Calculated properties

- amorphous In-Ga-O with In:Ga = 1:5, O atom (bonded to 3 Ga; 3.15 Å from the defect) at interstitial H (charge -1; as a hydroxyl; nearest metals Ga at 2.3 Å, Ga at 2.8 Å, Ga at 2.8 Å, Ga at 2.8 Å and Ga at 3.2 Å): r²SCAN (remark: not checked against measurements; a learned potential made the glass; the structure isn't a minimum in HSE06; metals trap two of the electrons, and in HSE06 such forms are almost never as stable as charge +1; without the cell's charged background, about 0.2 eV higher per unit of positive charge; with the core hole its sign may differ) O 1s XPS binding energy shift (initial-state approximation) referenced to the mean of all O sites in the defect-free film -0.31 eV, O 1s BE shift (initial state only, same atom, defective minus pristine) -0.18 eV
- Si3Ge (P-4m2) with N on 3.12% of the Ge sites (3.8×10²⁰ cm⁻³), ordered alloy, periodic array of neutral dopants, at the undoped r2SCAN lattice, site symmetry m: r²SCAN (remark: not checked against measurements; another form is close in energy, and other methods may prefer it) mean stress-free linear lattice strain -0.252 %, (c − c₀)/c₀ expected on cell optimisation -0.232 %, basal-plane strain upon cell relaxation -0.261 %, dopant-induced linear strain normalized to dopant density -6.68 Å3, calculated band gap change due to dopant-induced lattice strain alone -0.018 eV
- NH$_2$O⁻-induced Si–C bond scission in Si(OH)$_2$F–CH$_3$ (low-k OSG cluster model) in aqueous solution, associative alternative to the lowest reaction path identified, at 1 M etchant with 3 more explicit waters: ωB97M-V/C-PCM//B3LYP-D4 (remark: this method missed its lab check) activation free energy at 25 °C (largest rise from the reactants or any earlier minimum) 157.9 kJ/mol
- GaInO$_4$Zn (P2/m), complex of a W-on-In substitution and F in an interstitial position, Ga and Zn ordered in rows, charge +1, spin 1/2, on the In site with 6 O at a mean 2.19 Å, about Cs symmetry, nucleus: F with 2 In at 2.19 Å, 3 O at 2.21 to 2.46 Å and 1 Ga at 2.33 Å, part of the defect, 3.52 Å from the atom with the most spin: HSE (remark: sensitive to the k-mesh; rough, as it's sensitive to the k-mesh; in a test radical the isotropic part was over 25% off the all-electron value) ¹⁹F isotropic hfc constant -5.14 MHz, axial component b of the fluorine-19 hyperfine interaction (A∥ = a$_{iso}$ + 2b) -2.61 MHz
- hexagonal La$_2$O$_3$, complex of a Si-on-La substitution and a Sr-on-La substitution, charge +1, spin 1/2, about C1 symmetry, nucleus: O with 5 La at 2.61 to 2.81 Å and 3 O at 2.80 to 2.98 Å, with the most spin: r2SCAN on HSE06 geometries (remark: a lower, rearranged state exists) ¹⁷O C$_Q$ -14.0 MHz, N↑ − N↓ in the atom's Voronoi cell 0.796 electrons
- unsupported (01$\bar{1}$2) slab of corundum-type α-Al$_2$O$_3$ (space group R$\bar{3}$c) containing 8 cation layers, 1 oxygen per 24 Å² of each face exchanged for 2 chlorine apiece, indices for lattice parameters 4.8, 4.8 and 13.0 Å: r2SCAN+rVV10 (remark: not checked against measurements) γ$_{surf}$ (mean of both faces, relative to the crystal and free HCl and H2O at 0 K) 1.53 J/m², E$_{rel}$ (ref. bulk α corundum R$\bar{3}$c + free HCl + free H$_2$O, T = 0 K) 290.7 meV per cation, substitution energy per O replaced with 2 Cl, relative to the clean slab, with HCl as reactant and H$_2$O as by-product (negative if exothermic) -0.993 eV, unsigned vacuum potential jump ΔV$_{vac}$ between opposite faces 0.01 eV, ionisation energy minus that of the adsorbate-free film (taken from the bulk valence band edge, mean of both sides) 1.82 eV
- reaction Rh(EtCp)* + O* → Rh(cyclo[C(CHCH3)CHCHCHCH])* + OH* on Rh(100): optB88-vdW//rev-vdW-DF2 (remark: the same calculation in rev-vdW-DF2 missed its lab check; the barrier may be too low, as DFT didn't follow the whole path) energy barrier measured from the isolated adsorbed reactants 0.95 eV
- a Si vacancy near the interface of SiO2 on Si(111), 4.7 Å into the Si from interface 2, at a site bonded to 4 Si: r²SCAN (remark: one site in one model; a nearby site is lower; a lower state of another sort isn't counted; includes a wider rearrangement of the stack; its rebonding leaves an atom further out short of a bond; not converged with the cell's size; the same calculation in HSE06 missed its lab check) effective electron correlation energy, U_eff, of the defect in charge state +1 0.32 eV